DFT results

r²SCAN predicts that EuRu$_{2}$Si$_{2}$ (I4/mmm) has an unscreened Drude plasma frequency ħω_p of 3.16 eV, a lowest plasmon excitation energy of 17.45 eV, a solar absorptance α$_{s}$ (opaque) of 49 %, a T$_{lum}$ (film thickness 10 nm) of 31 %, an energy width ΔE of the hyperbolic window of 0.00 eV and an average interband ε₂ between 800 and 2500 nm of 28.
r²SCAN+rVV10 gives YZrSb (P4/nmm) an unscreened Drude plasma frequency ħω_p of 3.30 eV, a minimum Drude plasma frequency over polarization directions of 2.02 eV, a lowest plasmon excitation energy of 15.77 eV, a solar absorptance α$_{s}$ (opaque) of 52 %, a T$_{lum}$ (film thickness 10 nm) of 36 % and an energy width ΔE of the hyperbolic window of 0.00 eV.